DFT results

GFN1-xTB (tight binding) predicts that ordered In0.125Ga0.125Al0.75As (space group Imm2) has an energy of mixing from GaAl3As4 and InAl3As4 in the Amm2 structure of -11.42 meV/atom.